DFT results

Task: estimate the a fit to the RPA's screening (on r2SCAN's bands) result for Sr2SnSe3S (#40).
Answer: inverse range of the screening 1.20 Å⁻¹

Q: What does a fit to the RPA's screening (on r2SCAN's bands) give for Ag2InAlTe4 (#82)?
A: The inverse range of the screening is 1.15 Å⁻¹.

Q: What does a fit to the RPA's screening (on r2SCAN's bands) give for BaSnS2 (#9)?
A: The inverse range of the screening is 1.20 Å⁻¹.

Task: estimate the a fit to the RPA's screening (on r2SCAN's bands) result for BaCN2 (#166).
Answer: inverse range of the screening 1.25 Å⁻¹

Task: estimate the a fit to the RPA's screening (on r2SCAN's bands) result for HgAlS2 (Amm2).
Answer: inverse range of the screening 1.20 Å⁻¹

Q: What does a fit to the RPA's screening (on r2SCAN's bands) give for Cs2CdI2Cl2 (I4/mmm)?
A: The inverse range of the screening is 1.19 Å⁻¹.

Task: estimate the a fit to the RPA's screening (on r2SCAN's bands) result for AgInTe2 (P-4m2).
Answer: inverse range of the screening 1.13 Å⁻¹

Task: estimate the a fit to the RPA's screening (on r2SCAN's bands) result for SrBiO2Br (#63).
Answer: inverse range of the screening 1.27 Å⁻¹

Task: estimate the a fit to the RPA's screening (on r2SCAN's bands) result for SiCH2Br2 (#40).
Answer: inverse range of the screening 1.22 Å⁻¹